Within DFT (PBEsol), CuAu-ordered GaP0.5As0.5 in P-4m2 ((001) in-plane biaxial strain of -1%) (remark: doubtful: the k-mesh, or the interpolation on it, may be too coarse) is found to have a static dielectric constant of 14.
Within DFT (PBEsol), rock-salt potassium bromide (+3% strain applied along the [111] axis) is found to have a static dielectric constant of 5. Experiment gives unstrained KBr (Fm-3m) a static permittivity of 4.78 (bulk).